First-principles data

According to r²SCAN, Sc2Ir5Si3 (Cmc2_1) has a ρλ along the worst axis of 211 ×10⁻¹⁶ Ω m².

According to r²SCAN, Ba5Au4 (P2_1/c) has a ρλ along the worst axis of 44.4 ×10⁻¹⁶ Ω m².